Calculated properties

Ti8La7BaSb8O48 (C2, monoclinic)
functional: r²SCANh
density: 5.45 g/cm^3
energy relative to the most stable decomposition products: 42 meV atom⁻¹